In experiments on bulk HfO2 (monoclinic, P21/c), the band gap is 5.7 eV. Calculations on the (100) surface of monoclinic HfO2 (space group P21/c) (5.0 Å film) with HSE yield a calculated E_g of 5.2 eV. With GGA-PBEsol, we obtain for In4GaNAs4 (space group #82) a calculated E_g of 0.0 eV. Calculations on Hf4C2AsS (space group #187) with HSE (remark: doubtful: it includes the strain energy of another functional's geometry) yield a ΔH_f of -1.3 eV atom⁻¹. Calculations on MnRu5Al4 (space group P4/mmm) with PBEsol+DMFT yield a maximum long-time d-shell magnetic moment in the paramagnetic phase of 2.669 μ_B and a largest equal-time local magnetic moment of any d shell of 3.058 μ_B. With HSE, we obtain for a tin-for-gallium substitution in Ti2GaC MAX phase (space group #194) (1 in 8) a near-Fermi-level density of states (DOS, window half-width ≈ 0.4 eV) of 0.248 states/eV per atom. Calculations on the (010) surface of V3Se4 (space group #12) (5.0 Å film) with PBEsol+DMFT (remark: not the ground state) yield a maximum long-time d-shell magnetic moment in the paramagnetic phase of 2.243 μ_B and a largest equal-time local magnetic moment of any d shell of 2.605 μ_B. With HSE, we obtain for a 2D sheet of ScInTe3 (space group #36) (1 layer) an electron affinity (EA) of 4.4 eV. Calculations on Nb6ZrV2Cr3 (space group #65) with MACE-MPA-0 (machine-learned potential) yield a Hill shear modulus of 23.77 GPa, a Young's modulus E in the Hill approximation of 68.05 GPa, a highest zone-center phonon frequency of the computed cell of 234.1 cm-1, a ΔE_mix vs. P4/mmm Nb2VCr and P4/mmm Nb2ZrCr of 47.04 meV/atom, a polycrystalline Poisson's ratio ν (Hill average) of 0.431 and a polycrystalline longitudinal sound velocity of 5.032 km/s. With PET-OMat-S (machine-learned potential), we obtain for Zn2InAl2 (space group #139) a ΔH_f of 0.1 eV atom⁻¹. Calculations on a silver-for-magnesium substitution in Ca4MgAu (space group #216) (1 in 4) with GGA-PBEsol yield a near-Fermi-level density of states (DOS, window half-width ≈ 0.4 eV) of 0.917 states/eV per atom. With HISS+SOC, we obtain for the (010) surface of ordered BeHg0.5Zn0.5Se2 (space group #8) (9.7 Å film) an electron affinity (EA) of 3.5 eV. With r2SCAN+SOC, we obtain for ScPd14Au (space group #123) a near-Fermi-level density of states (DOS, window half-width ≈ 0.4 eV) of 1.273 states/eV per atom. Calculations on ordered Ge0.625Si0.375 (space group #6) with HISS yield a calculated widest band gap in the vicinity of the Fermi level of 1.073 eV and a calculated HOMO-LUMO gap of 1.073 eV. Calculations on a (110) film of MnPtCuAl (about 11 Å thick) with HISS yield a near-Fermi-level density of states (DOS, window half-width ≈ 0.2 eV) of 0.305 states/eV per atom, a spin polarization near the Fermi level of -9.48 % and a largest single-site spin moment (m_max) of 4.496 μ_B. With r2SCAN+D3(BJ)-ATM, we obtain for Cs substituting for Ra in Ra2YOsO6 (space group Fm-3m) (1 in 8) (remark: not the ground state) a substitution energy of 3.3 eV. Calculations on a lead-for-tin substitution (8-fold site) in YMn6Ga2Sn4 (space group #191) (1 in 12) with SCAN+rVV10 (remark: doubtful: it includes the strain energy of another functional's geometry) yield a substitution energy of 0.7 eV. With PBEsol+DMFT, we obtain for an aluminum-for-titanium substitution in corundum-type dititanium trioxide (space group #167) (1 in 16) a maximum long-time d-shell magnetic moment in the paramagnetic phase of 0.402 μ_B and a largest equal-time local magnetic moment of any d shell of 1.430 μ_B. With r²SCAN, we obtain for FeCoPd4Ni10 (space group #12) a volume per atom of 12 Å3/atom. With EAM (force field), we obtain for the (100) surface of Ti2Mo3 (space group #12) (6.3 Å film) a surface energy γ of 1.7 J/m^2. Calculations on RaCa2As2 (space group #164) with HSE yield a calculated lowest direct band-gap energy E_dir of 2.207 eV. With vdW-DF2, we obtain for a neutral manganese monovacancy in H2MnAsO5 (space group #15) (36-atom cell, from the pure elements) (remark: not the ground state; doubtful: it includes the strain energy of another functional's geometry) a ΔE_f of 5.4 eV. Calculations on WTe3O12 (space group R-3) with r²SCAN yield a strong-absorption edge at α = 10 × 10⁴ cm⁻¹ of 3.178 eV, an optical reflectivity at a wavelength of 589 nm of 17.19 %, a refractive index at a wavelength of 589 nm of 2.417, an Im(ñ) at 589 nm of 0.000, a refractive index at a wavelength of 193 nm of 1.558 and an Im(ñ) at 193 nm of 0.678. With HSE, we obtain for a selenium-for-phosphorus substitution (site 5 of 5) in ordered Ga0.625Al0.375P0.625As0.375 (space group #6) (1 in 10) (remark: doubtful: it includes the strain energy of another functional's geometry) a substitution energy of 0.7 eV. With HSE, we obtain for the (100) surface of Ba2Sr3Pd (space group Immm) (8.8 Å film) (remark: doubtful: it includes the strain energy of another functional's geometry) a surface energy γ of 0.4 J/m^2. With GGA-PBEsol, we obtain for the (100) surface of Sc5SiSe4 (space group #87) (4.3 Å film) a surface energy γ of 1.0 J/m^2. With LDA, we obtain for a (11-20) surface slab of sodium titanium disulfide (about 10 Å thick) a workfunction of 3.9 eV. With HSE, we obtain for PdPt9Al6 (space group #8) (middle pair) a near-Fermi-level density of states (DOS, window half-width ≈ 0.4 eV) of 0.235 states/eV per atom. Calculations on a lead-for-aluminum substitution (site 1 of 2) in Al4Zr2C5 (space group #12) (1 in 12) with SG4 yield a near-Fermi-level density of states (DOS, window half-width ≈ 0.4 eV) of 0.125 states/eV per atom. With r²SCAN, we obtain for La substituting for Sr in NaSrRhF6 (space group P312) (25% La) a lattice constant a of 5.503 Å, a c-axis lattice parameter of 5.193 Å, a mean distance between the dopant and its 6 nearest neighbours of 2.353 Å and a volume change per atom of 0.436 %. Measurements on TiO2 (phase not stated) find an electron affinity of 4.1 eV (from conduction band minimum versus vacuum). With r²SCAN, we obtain for the (010) surface of brookite (titanium(IV) oxide) (9.2 Å film) an electron affinity (EA) of 5.3 eV. Calculations on a neutral Pt-on-P antisite in BaPtP2 (space group P2/m) (32-atom cell) with r²SCAN yield a mean outward relaxation of the nearest neighbours around the defect of 0.176 Å and a largest host-atom relaxation distance of 0.220 Å. Calculations on the (11-20) surface of ordered Cd0.25Hg0.75S0.5Te0.5 (space group #160) (8.7 Å film) with GGA-PBEsol yield a valence band maximum below the vacuum level of 5.3 eV.